Simulation summary

According to PET-OMat-S (machine-learned potential), NaAgO2 (C2/m) (+3% shear strain between [010] and [100]) has a strain-induced change in total energy of 0.485 meV/atom and a shearing stress of 0.381 GPa.